{"compound": "InGaZnO4 (indium gallium zinc oxide)", "space_group": "P2/m, no. 10", "system": "missing O atom paired with a N-for-O substitution, Ga and Zn ordered in rows, charge 0, spin 1/2, on the O site with 2 Ga and 2 Zn at a mean 1.99 Å and the O site with 2 Ga and 2 Zn at a mean 2.03 Å, about C1 symmetry, nucleus: In with 6 O at 2.14 to 2.22 Å, 3.6 Å from the atom with the most spin", "method": "HSE06", "remark": "this charge is never the stable one; the sign means little, as η is near 1", "quadrupole coupling eQVzz/h of ¹¹⁵In [MHz]": 152, "field-gradient asymmetry η": 0.93}
{"compound": "amorphous SiO2 with 4.1 Si-CH3 groups/nm²", "system": "C atom (in C2H4O; bonded to H, O and C, and to C of the surface) of reacted MeCHO (turned into C3H7O (with CH3 from the slab, on Si)), surface coverage 0.69 nm⁻²", "method": "r2SCAN ΔSCF on r2SCAN+rVV10 geometries", "remark": "its lab check passed, but had no case like this; one small patch, and a learned potential made the glass; other products may be lower", "core-level C 1s binding energy (from the vacuum level of the adsorbate-free surface, calibrated to one measured line) [eV]": 291.25}